Sc4CN3 (Pm-3m); r²SCAN; hyperbolic window width ΔE: 0.00 eV; chroma C*: 2; L*: 56; red–green coordinate a*: -1; CIE b*: -1; minimum plasma energy over polarizations: 4.04 eV
CaTi3N4 (P63/mmc); r²SCAN; hyperbolic window width ΔE: 0.00 eV; chroma C*: 11; L*: 59; red–green coordinate a*: 9; CIE b*: -6; minimum plasma energy over polarizations: 2.18 eV
famatinite Cu3SbS4; r²SCAN; hyperbolic window width ΔE: 0.00 eV; chroma C*: 7; L*: 58; red–green coordinate a*: 5; CIE b*: -5; solar absorptivity of a planar surface: 69 %
ordered Rb0.5K0.5Au2 (F-43m); r²SCAN; hyperbolic window width ΔE: 0.00 eV; chroma C*: 22; L*: 74; red–green coordinate a*: 17; CIE b*: 14; minimum plasma energy over polarizations: 4.83 eV